Simulation summary

r2SCAN+rVV10 run on Eu3SnO in Pm-3m finished: largest atomic moment = 6.66 μB, magnetisation = 1.99 T, size of the spin polarisation at Fermi level = 97 %, lead of parallel spins over the best other order = 30 meV per magnetic atom